Computed values

With HSE06, we obtain for Hf2ZrNi4Bi4 in I-42m a calculated energy band gap of 0.7 eV.
Calculations on La2GeTe in R-3m with HSE06 yield a calculated energy band gap of 0.0 eV.
Calculations on AsLaPt in P6₃/mmc with HSE06 yield a calculated energy band gap of 0.0 eV.
Calculations on Ag₄Au₅In in P4/mmm with HSE06 yield a calculated energy band gap of 0.0 eV.
With HSE06, we obtain for Cl₄FeH in P2₁/m a calculated energy band gap of 3.3 eV.
Calculations on Fe₈Ir in I4/mmm with r2SCAN yield a calculated energy band gap of 0.0 eV.
With r²SCAN+rVV10, we obtain for C10H13ClO2 in P21 a calculated energy band gap of 3.9 eV.
Calculations on AcB₁₂Sr in Fm3̄m with r2SCAN yield a calculated energy band gap of 0.0 eV.
With HSE06, we obtain for InSe₆Y₃ in Cmc2₁ a calculated energy band gap of 2.3 eV.
Calculations on Dy₄Ge₄InNi₂ in C2/m with r2SCAN (remark: 4f levels left out) yield a calculated energy band gap of 0.0 eV.
Calculations on Lu2S2BrCl in Pmm2 with HSE06 yield a calculated energy band gap of 3.8 eV.
Calculations on calcium metavanadate in C222 with HSE06 yield a calculated energy band gap of 4.1 eV.
With HSE06, we obtain for NaVMoO6 in Cm a calculated energy band gap of 4.2 eV.
Calculations on CuMn₃O₈ in R3̄m with HSE06 yield a calculated energy band gap of 1.0 eV.
Calculations on In₃Rh₄Y in R3̄m with r2SCAN yield a calculated energy band gap of 0.0 eV.
Calculations on C26H20N2 in C2 with HSE06 yield a calculated energy band gap of 2.5 eV.